Computed values

rev-vdW-DF2 predicts that Ru(CH3)(a) → Ru(a) + CH3(a) on the (0001) face of ruthenium (remark: this method puts whole depositions too far uphill) has a reaction energy with each species adsorbed separately of -0.09 eV. rev-vdW-DF2 gives the reaction CH3NC* → CH3N* + C* on Mo(321) (remark: not checked against measurements) a reaction energy with each species adsorbed separately of -0.62 eV. ωB97M-V//r2SCAN+rVV10 gives the reaction O-SiH2(NHtBu)* + NH3 → O-SiH2(NH2)* + tBuNH2 (co-reactant's ligand exchange; following O-H* + SiH2(NHtBu)2 → O-SiH2(NHtBu)* + tBuNH2; the grafted Si is bonded to one O of the surface) on OH-terminated α-cristobalite SiO2(101), 4.9 single SiOH/nm² (1.63 nm² simulation cell) (remark: not checked against measurements; the by-product is still bonded) a pre-desorption reaction energy, from separated reactants to adsorbed products of 0.03 eV and an energy needed to release the adsorbed product into the gas phase of 0.40 eV.